Simulation summary

* gaseous Mo(CO)3(PF3)⁺, doublet, cation of: tricarbonyl(trifluorophosphine)molybdenum: ωB97X-D3(BJ) Hirshfeld charge on Mo 0.54 e, lowest carbonyl ligand Hirshfeld charge q(CO) 0.05 e, highest sum of the C and O Hirshfeld charges within one carbonyl ligand 0.09 e, net Hirshfeld charge of the PF3 fragment 0.22 e, Mo Hirshfeld spin population 0.77, minimum Hirshfeld spin population of an individual coordinated CO 0.03
* gaseous MoI⁺, quintet, cation of: molybdenum monoiodide: ωB97X-D3(BJ) Hirshfeld charge on Mo 0.84 e, Hirshfeld charge on I 0.16 e, Mo Hirshfeld spin population 4.09, I Hirshfeld spin population -0.09
* gaseous MoO2FCl⁻, doublet, anion of: chlorofluorodioxomolybdenum: ωB97X-D3(BJ) Hirshfeld charge on Mo 0.69 e, Hirshfeld charge on each O atom -0.47 e, Hirshfeld charge on F -0.36 e, Hirshfeld charge on Cl -0.38 e, Mo Hirshfeld spin population 0.81, Hirshfeld N_α − N_β for each O atom 0.03
* gaseous MoF5(NH2)⁺, doublet, cation of: amidopentafluoromolybdenum: ωB97X-D3(BJ) Hirshfeld charge on Mo 1.23 e, lowest Hirshfeld (stockholder) charge at any one fluorine centre -0.12 e, maximum Hirshfeld atomic charge q_max(F) -0.08 e, Hirshfeld charge of the amido ligand 0.35 e, Mo Hirshfeld spin population 0.01, lowest Hirshfeld spin population on a single F atom -0.01
* gaseous MoO(OEt)⁻, triplet, anion of: ethoxooxomolybdenum: ωB97X-D3(BJ) Hirshfeld charge on Mo -0.09 e, Hirshfeld charge of the monatomic O ligand on the Mo center -0.52 e, net charge on the OC2H5 ligand from Hirshfeld population analysis -0.39 e, Mo Hirshfeld spin population 2.00, Hirshfeld spin density on the terminal O of the central Mo atom -0.04, ethoxy group spin population (Hirshfeld) 0.03
* gaseous MoCp2(OMe)2⁺, doublet, cation of: bis(cyclopentadienyl)dimethoxomolybdenum: ωB97X-D3(BJ) Hirshfeld charge on Mo 0.75 e, q_Hirshfeld per Cp ligand 0.28 e, lowest Hirshfeld charge on a single methoxo ligand -0.16 e, highest charge on one methoxido ligand from Hirshfeld population analysis -0.15 e, Mo Hirshfeld spin population 0.72, Hirshfeld spin population on each cyclopentadienyl ligand 0.03
* gaseous Mo(CF3)F5⁺, doublet, rearranged, cation of: pentafluoro(trifluoromethyl)molybdenum: ωB97X-D3(BJ) Hirshfeld charge on Mo 1.21 e, Mo Hirshfeld spin population 0.78
* gaseous MoCl2(CO)3, name: tricarbonyldichloromolybdenum: ωB97X-D3(BJ) (remark: a ground state's spin is unsure) Hirshfeld charge on Mo 0.46 e, lowest Hirshfeld (stockholder) charge at any one chlorine centre -0.23 e, maximum Hirshfeld atomic charge q_max(Cl) -0.20 e, lowest carbonyl ligand Hirshfeld charge q(CO) -0.01 e, highest sum of the C and O Hirshfeld charges within one carbonyl ligand 0.00 e
* gaseous MoCp2Me⁺, triplet, cation of: bis(cyclopentadienyl)(methyl)molybdenum: ωB97X-D3(BJ) (remark: a ground state's spin is unsure) Hirshfeld charge on Mo 0.61 e, q_Hirshfeld per Cp ligand 0.25 e, net Hirshfeld charge on the Me ligand -0.12 e, Mo Hirshfeld spin population 1.66, lowest Hirshfeld spin population on one cyclopentadienyl ligand 0.14, highest Hirshfeld spin population on one cyclopentadienyl ligand 0.15
* gaseous Mo(CO)2(NH3)⁻, doublet, anion of: amminedicarbonylmolybdenum: ωB97X-D3(BJ) Hirshfeld charge on Mo -0.24 e, Hirshfeld group charge per coordinated carbonyl -0.45 e, Hirshfeld fragment charge of the coordinated ammonia molecule 0.14 e, Mo Hirshfeld spin population 0.86, Hirshfeld spin per CO 0.01, Hirshfeld spin on the ammonia ligand 0.12
* gaseous Mo(CO)5⁻, doublet, anion of: pentacarbonylmolybdenum: ωB97X-D3(BJ) Hirshfeld charge on Mo 0.10 e, lowest carbonyl ligand Hirshfeld charge q(CO) -0.26 e, highest sum of the C and O Hirshfeld charges within one carbonyl ligand -0.21 e, Mo Hirshfeld spin population 0.35, minimum Hirshfeld spin population of an individual coordinated CO -0.04, highest Hirshfeld spin population among the CO ligands 0.17
* gaseous MoO2S, name: dioxosulfidomolybdenum: ωB97X-D3(BJ) Hirshfeld charge on Mo 0.96 e, Hirshfeld charge on each O atom -0.34 e, Hirshfeld charge on S -0.27 e
* gaseous MoF5(NCO)⁻, doublet, anion of: pentafluoro(isocyanato)molybdenum: ωB97X-D3(BJ) (remark: a structure keeps a stray imaginary mode) Hirshfeld charge on Mo 0.92 e, lowest Hirshfeld (stockholder) charge at any one fluorine centre -0.32 e, maximum Hirshfeld atomic charge q_max(F) -0.29 e, Hirshfeld charge on the isocyanato ligand -0.46 e, Mo Hirshfeld spin population 0.78, lowest Hirshfeld spin population on a single F atom 0.03
* gaseous MoO(NMe2)⁻, triplet, anion of: (dimethylamido)oxomolybdenum: ωB97X-D3(BJ) Hirshfeld charge on Mo -0.10 e, Hirshfeld charge on O -0.51 e, Hirshfeld charge on the NMe2 ligand -0.39 e, Mo Hirshfeld spin population 1.98, O Hirshfeld spin population -0.01, Hirshfeld spin population on the dimethylamido ligand 0.03
* gaseous Mo(CO)5(OH2)⁻, doublet, in loosely held pieces, anion of: aquapentacarbonylmolybdenum: ωB97X-D3(BJ) Hirshfeld charge on Mo 0.13 e, Mo Hirshfeld spin population 0.28
* gaseous Mo(CO)5(PH3), name: pentacarbonyl(phosphine)molybdenum: ωB97X-D3(BJ) Hirshfeld charge on Mo 0.14 e, lowest carbonyl ligand Hirshfeld charge q(CO) -0.08 e, highest sum of the C and O Hirshfeld charges within one carbonyl ligand -0.05 e, Hirshfeld charge of the phosphine ligand 0.16 e